Calculated properties

Compound	Space group	System	Method	Remark	Surface energy [J/m2]
BaPtNiAl5	Imm2	(100) surface, 10.3 Å film	WC	doubtful: it includes the strain energy of another functional's geometry	1.42
L21 ZrCu2In(110) surface	-	9.0 Å film	r²SCAN	-	1.58